According to DFT (r2SCAN), Ni6PSb2 (P-62m, hexagonal) has a plasma frequency of 4.07 eV, a rms Fermi velocity of 3.58 ×10⁵ m/s, a resistivity times mean free path of 11.9 ×10⁻¹⁶ Ω m², a lowest plasma frequency of 4.05 eV, a highest plasma frequency of 4.13 eV and a resistivity times mean free path along best axis of 10.8 ×10⁻¹⁶ Ω m².
According to DFT (r2SCAN), V4GeC2Sb (P-6m2) has a plasma frequency of 3.71 eV, a rms Fermi velocity of 3.85 ×10⁵ m/s, a resistivity times mean free path of 15.7 ×10⁻¹⁶ Ω m², a lowest plasma frequency of 3.35 eV, a highest plasma frequency of 3.88 eV and a resistivity times mean free path along best axis of 14.4 ×10⁻¹⁶ Ω m².
At the DFT (r2SCAN) level, PdRuY4 (C2/c, monoclinic) shows a plasma frequency of 2.06 eV, a rms Fermi velocity of 2.34 ×10⁵ m/s, a resistivity times mean free path of 29.3 ×10⁻¹⁶ Ω m², a lowest plasma frequency of 1.86 eV, a highest plasma frequency of 2.16 eV and a resistivity times mean free path along best axis of 27.1 ×10⁻¹⁶ Ω m².
According to DFT (r2SCAN), Fe2MnGa (F-43m) has a plasma frequency of 5.64 eV, a rms Fermi velocity of 6.47 ×10⁵ m/s, a resistivity times mean free path of 11.4 ×10⁻¹⁶ Ω m² and a spin polarisation of current of 87 %.
At the DFT (r2SCAN) level, Sr3ZnGa2 (Cmmm) shows a plasma frequency of 4.83 eV, a rms Fermi velocity of 6.63 ×10⁵ m/s, a resistivity times mean free path of 14.8 ×10⁻¹⁶ Ω m², a lowest plasma frequency of 4.70 eV, a highest plasma frequency of 5.05 eV and a resistivity times mean free path along best axis of 13.6 ×10⁻¹⁶ Ω m².
According to DFT (r2SCAN), YNiSn3 (I4mm) has a plasma frequency of 3.84 eV, a rms Fermi velocity of 5.76 ×10⁵ m/s, a resistivity times mean free path of 21.7 ×10⁻¹⁶ Ω m², a lowest plasma frequency of 2.63 eV, a highest plasma frequency of 4.32 eV and a resistivity times mean free path along best axis of 17.3 ×10⁻¹⁶ Ω m².
At the r²SCAN+U level, Cu3O12V4Y (C2/m, monoclinic) shows a plasma frequency of 1.43 eV, a rms Fermi velocity of 2.49 ×10⁵ m/s, a resistivity times mean free path of 63.3 ×10⁻¹⁶ Ω m², a lowest plasma frequency of 0.62 eV, a highest plasma frequency of 2.16 eV and a resistivity times mean free path along best axis of 28.5 ×10⁻¹⁶ Ω m².
According to DFT (r2SCAN), Mo3PtN (Pm-3m) has a plasma frequency of 5.66 eV, a rms Fermi velocity of 4.85 ×10⁵ m/s and a resistivity times mean free path of 7.73 ×10⁻¹⁶ Ω m².
According to r²SCAN+rVV10, BiInLa4O (Cmcm, orthorhombic) has a plasma frequency of 2.10 eV, a rms Fermi velocity of 2.70 ×10⁵ m/s, a resistivity times mean free path of 32.3 ×10⁻¹⁶ Ω m², a lowest plasma frequency of 1.76 eV, a highest plasma frequency of 2.49 eV and a resistivity times mean free path along best axis of 22.7 ×10⁻¹⁶ Ω m².
According to DFT (r2SCAN), Mg3Ga (P63/mmc) has a plasma frequency of 6.84 eV, a rms Fermi velocity of 9.07 ×10⁵ m/s, a resistivity times mean free path of 10.4 ×10⁻¹⁶ Ω m², a lowest plasma frequency of 6.74 eV, a highest plasma frequency of 7.03 eV and a resistivity times mean free path along best axis of 9.86 ×10⁻¹⁶ Ω m².
At the r²SCAN+rVV10 level, AsSn5Te4 (I4, tetragonal) shows a plasma frequency of 4.06 eV, a rms Fermi velocity of 7.32 ×10⁵ m/s, a resistivity times mean free path of 23.6 ×10⁻¹⁶ Ω m², a lowest plasma frequency of 3.44 eV, a highest plasma frequency of 4.34 eV and a resistivity times mean free path along best axis of 20.8 ×10⁻¹⁶ Ω m².
At the r²SCAN+U level, Ba3BiFe2O9 (P-3m1, trigonal) shows a plasma frequency of 1.50 eV, a rms Fermi velocity of 3.99 ×10⁵ m/s, a resistivity times mean free path of 88.2 ×10⁻¹⁶ Ω m², a lowest plasma frequency of 0.19 eV, a highest plasma frequency of 1.83 eV and a resistivity times mean free path along best axis of 59.1 ×10⁻¹⁶ Ω m².
At the DFT (r2SCAN) level, Al2Cu5Ni (Pbam, orthorhombic) shows a plasma frequency of 6.64 eV, a rms Fermi velocity of 7.26 ×10⁵ m/s, a resistivity times mean free path of 8.57 ×10⁻¹⁶ Ω m², a lowest plasma frequency of 6.28 eV, a highest plasma frequency of 6.96 eV and a resistivity times mean free path along best axis of 8.13 ×10⁻¹⁶ Ω m².
At the DFT (r2SCAN) level, TaCoGa2 (P4/mmm) shows a plasma frequency of 4.41 eV, a rms Fermi velocity of 5.53 ×10⁵ m/s, a resistivity times mean free path of 15.2 ×10⁻¹⁶ Ω m², a lowest plasma frequency of 2.53 eV, a highest plasma frequency of 5.10 eV and a resistivity times mean free path along best axis of 11.4 ×10⁻¹⁶ Ω m².
According to DFT (r2SCAN), Al2Au3La (Cmmm, orthorhombic) has a plasma frequency of 5.52 eV, a rms Fermi velocity of 7.52 ×10⁵ m/s, a resistivity times mean free path of 12.9 ×10⁻¹⁶ Ω m², a lowest plasma frequency of 5.04 eV, a highest plasma frequency of 5.81 eV and a resistivity times mean free path along best axis of 11.7 ×10⁻¹⁶ Ω m².
At the DFT (r2SCAN) level, GeNbY (P4/nmm, tetragonal) shows a plasma frequency of 3.60 eV, a rms Fermi velocity of 5.81 ×10⁵ m/s, a resistivity times mean free path of 23.3 ×10⁻¹⁶ Ω m², a lowest plasma frequency of 2.24 eV, a highest plasma frequency of 4.11 eV and a resistivity times mean free path along best axis of 18.6 ×10⁻¹⁶ Ω m².